- Zn₂O (space group Cmc2₁, orthorhombic): PET-MAD, harmonic, on a structure that the potential relaxed and DFT didn't minimum optical mode frequency at Γ from a machine-learning force field (MLFF, imaginary modes negative) -10 cm⁻¹, ML-potential frequency of the top Gamma-point phonon excluding the LO shift 563 cm⁻¹, lowest cell-doubling zone-boundary phonon frequency (MLIP, imaginary modes shown as negative) -43 cm⁻¹, MLIP minimum phonon frequency ω_min (negative if imaginary, otherwise 0) -43 cm⁻¹, highest phonon frequency from a machine-learned interatomic potential 579 cm⁻¹
- ScMg₂Si₂ (space group P2₁/c, monoclinic): PET-MAD, harmonic, on a structure that the potential relaxed and DFT didn't minimum optical mode frequency at Γ from a machine-learning force field (MLFF, imaginary modes negative) 19 cm⁻¹, ML-potential frequency of the top Gamma-point phonon excluding the LO shift 389 cm⁻¹, lowest cell-doubling zone-boundary phonon frequency (MLIP, imaginary modes shown as negative) 12 cm⁻¹, MLIP minimum phonon frequency ω_min (negative if imaginary, otherwise 0) 0 cm⁻¹, highest phonon frequency from a machine-learned interatomic potential 399 cm⁻¹, ⟨ω_ph⟩ (ML potential) 240 cm⁻¹
- IrVO₃ (space group Pm, monoclinic): PET-OMat, harmonic, on a structure that the potential relaxed and DFT didn't minimum optical mode frequency at Γ from a machine-learning force field (MLFF, imaginary modes negative) 18 cm⁻¹, ML-potential frequency of the top Gamma-point phonon excluding the LO shift 794 cm⁻¹, lowest cell-doubling zone-boundary phonon frequency (MLIP, imaginary modes shown as negative) -54 cm⁻¹, MLIP minimum phonon frequency ω_min (negative if imaginary, otherwise 0) -54 cm⁻¹, highest phonon frequency from a machine-learned interatomic potential 818 cm⁻¹
- MnHf2O5 (space group Cmcm): PET-OMat, harmonic, on a structure that the potential relaxed and DFT didn't minimum optical mode frequency at Γ from a machine-learning force field (MLFF, imaginary modes negative) 63 cm⁻¹, ML-potential frequency of the top Gamma-point phonon excluding the LO shift 704 cm⁻¹, lowest cell-doubling zone-boundary phonon frequency (MLIP, imaginary modes shown as negative) 41 cm⁻¹, MLIP minimum phonon frequency ω_min (negative if imaginary, otherwise 0) 0 cm⁻¹, highest phonon frequency from a machine-learned interatomic potential 751 cm⁻¹, ⟨ω_ph⟩ (ML potential) 328 cm⁻¹
- Sn2OS3 (space group P2/m): PET-MAD, harmonic, on a structure that the potential relaxed and DFT didn't minimum optical mode frequency at Γ from a machine-learning force field (MLFF, imaginary modes negative) -12 cm⁻¹, ML-potential frequency of the top Gamma-point phonon excluding the LO shift 751 cm⁻¹, lowest cell-doubling zone-boundary phonon frequency (MLIP, imaginary modes shown as negative) -12 cm⁻¹, MLIP minimum phonon frequency ω_min (negative if imaginary, otherwise 0) -12 cm⁻¹, highest phonon frequency from a machine-learned interatomic potential 756 cm⁻¹
- SrSn₂O₅ (space group Pbam, orthorhombic): PET-MAD, harmonic, on a structure that the potential relaxed and DFT didn't minimum optical mode frequency at Γ from a machine-learning force field (MLFF, imaginary modes negative) 81 cm⁻¹, ML-potential frequency of the top Gamma-point phonon excluding the LO shift 725 cm⁻¹, lowest cell-doubling zone-boundary phonon frequency (MLIP, imaginary modes shown as negative) 54 cm⁻¹, MLIP minimum phonon frequency ω_min (negative if imaginary, otherwise 0) 0 cm⁻¹, highest phonon frequency from a machine-learned interatomic potential 740 cm⁻¹, ⟨ω_ph⟩ (ML potential) 343 cm⁻¹
- VN₂O₇ (space group P2₁/c, monoclinic): PET-MAD, harmonic, on a structure that the potential relaxed and DFT didn't minimum optical mode frequency at Γ from a machine-learning force field (MLFF, imaginary modes negative) 23 cm⁻¹, ML-potential frequency of the top Gamma-point phonon excluding the LO shift 1819 cm⁻¹, lowest cell-doubling zone-boundary phonon frequency (MLIP, imaginary modes shown as negative) -5 cm⁻¹, highest phonon frequency from a machine-learned interatomic potential 1819 cm⁻¹
- MgAl₂TiO₆ (space group P6₃mc, hexagonal): PET-MAD, harmonic, on a structure that the potential relaxed and DFT didn't minimum optical mode frequency at Γ from a machine-learning force field (MLFF, imaginary modes negative) 135 cm⁻¹, ML-potential frequency of the top Gamma-point phonon excluding the LO shift 856 cm⁻¹, lowest cell-doubling zone-boundary phonon frequency (MLIP, imaginary modes shown as negative) 83 cm⁻¹, MLIP minimum phonon frequency ω_min (negative if imaginary, otherwise 0) 0 cm⁻¹, highest phonon frequency from a machine-learned interatomic potential 908 cm⁻¹, ⟨ω_ph⟩ (ML potential) 439 cm⁻¹